amorphous MoO₃ slab with a surface OH density of 4.1 per nm², modeling the native oxide on molybdenum, reaction O-H* + HfCl4 → O-HfCl3* + HCl, 1.46 nm² cell
functional: r²SCAN+rVV10
remark: one patch of a glass that a learned potential made
Bader atomic charge of the H atom taking part in the reaction, at the transition state: 0.48 e
Bader atomic charge of the Hf atom taking part in the reaction, at the transition state: 2.54 e
Bader atomic charge of the Cl atom taking part in the reaction, at the transition state: -0.47 e

gaseous PdO(OH), name: hydroxooxopalladium
functional: CCSD(T)//ωB97X-D3(BJ)
remark: not checked against measurements
IP_vert: 10.24 eV
adiabatic IE: 10.14 eV
EA_vert: 2.79 eV
adiabatic electron affinity (AEA): 2.86 eV
E(neutral) − E(anion) at the anion's equilibrium geometry: 2.95 eV

detachment of acac from BH₂ in BH₂OC(CH₃)(CHC(CH₃)(O))* on Rh(211), with both fragments remaining adsorbed, acac: acetylacetonate
functional: r²SCAN+rVV10//rev-vdW-DF2
remark: the same calculation in rev-vdW-DF2 missed its lab check; the slab's lower magnetic state isn't used
Ea from the adsorbed reactant: 0.91 eV
ETS relative to the gas-phase reactant: -2.31 eV

gas-phase dissociative ionization e⁻ + SiH2(py) → SiH(py) + H⁺ + 2 e⁻, py: pyridine
functional: ωB97M-V//ωB97X-D3(BJ)
remark: not checked against measurements
thermodynamic threshold energy at 0 K: 16.50 eV

gaseous OEt⁺, singlet, rearranged, cation of: ethoxyl radical
functional: ωB97X-D3(BJ)
minimum interatomic separation between C and H: 1.088 Å
C–C distance: 1.451 Å
minimum interatomic separation between C and O: 1.262 Å

gaseous TiCl2Br⁻, triplet, anion of: bromodichlorotitanium
functional: r²SCAN-D4//ωB97X-D3(BJ)
remark: the singlet is spin-contaminated, so the true gap is probably about twice this
relative electronic energy of the singlet (triplet = 0): 0.26 eV

Pd2Si (space group P-62m), randomly placed Si atoms on Pd sites, 5.8 per 100 lattice sites, or 9% of the Pd sites
functional: PBEsol
remark: many defects may have changed form on relaxing; a cell changed shape, which a film might not allow
D_calc: 8.99 g cm⁻³
volume dilatation referred to a perfect lattice of as many sites (uncertain by no less than 0.5 percentage points): 0.9 %

cation–anion codoped Pca2₁ Hf₀.₅Zr₀.₅O₂ (Nb on 6.25% of cation sites, N on 3.12% of anion sites), stress-free, one quasi-random Hf15Zr15Nb2O62N2 cell, single domain, axis 1 the long one and 3 along the polarization as counted from fluorite
functional: r²SCAN
remark: not checked against measurements
C11: 352 GPa
C22: 399 GPa
C33: 399 GPa
C23: 130 GPa
C13: 100 GPa
C12: 130 GPa

pristine (001) facet of monoclinic-phase HfO₂, ordered monolayer of the phosphonic acid C8H19O3P (R-PO(OH)2 → RPO3H* + H*, R = octyl, H* on a surface anion), 2.53 molecules per nm², 2 per cell
functional: rev-vdW-DF2
remark: protons moved, so the layer isn't quite the equation's product; includes a rearrangement of the surface
gauche defect count of the molecular tails: 0 per cell
average number of bonds between adsorbate and surface, Nb: 4 per molecule
mean bond length between adsorbate O and surface Hf: 2.25 Å

erbium-doped tetragonal Hf₀.₅Zr₀.₅O₂ (space group P42/nmc) with Er on 18.8% of its cation sites and compensating vacancies on 4.69% of its O sites, stress-free, one quasi-random Hf13Zr13Er6O61 cell
functional: r²SCAN
remark: not checked against measurements; the tetragonal cell is distorted, and is tetragonal only on average; nearer to cubic than to tetragonal
average high-frequency dielectric constant ε∞: 4.72

HCO* -> CH* + O* on γ-TiAl(110) with Al termination
functional: r²SCAN+rVV10//rev-vdW-DF2
remark: the same calculation in rev-vdW-DF2 missed its lab check; the slab's lower magnetic state isn't used
Ea from the adsorbed reactant: 0.27 eV

an isolated pair of neutral F and Ni atoms, lowest electronic state found
functional: scalar-relativistic r²SCAN
HOMO energy at 0.125 Å: -7.64 eV
HOMO energy at 0.15 Å: -7.82 eV
HOMO energy at 0.2 Å: -7.20 eV
HOMO energy at 0.25 Å: -6.01 eV
HOMO energy at 0.3 Å: -5.22 eV
HOMO energy at 0.35 Å: -6.26 eV

tantalum (space group Im3̄m, cubic), γ-line for a rigid shift of 1/2[111̄] on the (112) plane
functional: r²SCAN
magnitude of the slip vector: 2.862 Å

a-C:H with 36 at.% H (modeled as C₉₆H₅₄), reaction C=C + HF → C(F)-CH of one molecule with one C=C bond, at one 1.35 Å bond picked for a low transition state, with the attacked C bonded to 3 C, and the double bond's other C to 3 C at angles of 109° and 115° to the bond
functional: r²SCAN on r²SCAN+rVV10 geometries
remark: the same calculation in r2SCAN+rVV10 missed its lab check on reaction energies; the glass is a bond-switching model
product-state energy with the free molecule plus empty glass as the zero of energy (negative = more stable): 0.10 eV

entrance-channel complex of the gas-phase AlF₃ + H₂O₂ → Al(OOH)F₂ + HF protolysis, singlet
functional: PW6B95-D3(BJ)//ωB97X-D3(BJ)
remark: not checked against measurements
relative enthalpy at 298 K (vs. separated reactants): -115.1 kJ mol⁻¹

gaseous Hf(OMe)4(CO), name: carbonyltetramethoxohafnium
functional: binary-encounter-Bethe (BEB) theory on Hartree-Fock orbitals with an ωB97M-V threshold
remark: not checked against measurements; Hartree-Fock's electronic state may differ from DFT's
electron collisional ionisation rate coefficient in a Maxwellian plasma with kT_e = 2 eV: 4.7e-16 m³/s
electron collisional ionisation rate coefficient in a Maxwellian plasma with kT_e = 3 eV: 3.8e-15 m³/s
electron collisional ionisation rate coefficient in a Maxwellian plasma with kT_e = 5 eV: 2.6e-14 m³/s
electron collisional ionisation rate coefficient in a Maxwellian plasma with kT_e = 10 eV: 1.4e-13 m³/s